First-principles data

## lanthanum platinum antimonide LaPtSb (#216)
r²SCAN+rVV10 results
shear modulus: 30.2 GPa
Young's modulus: 81.9 GPa
Poisson ratio: 0.36
density: 9.59 g/cm³
hydrostatic bulk modulus: 95.8 GPa
universal anisotropy index: 1.3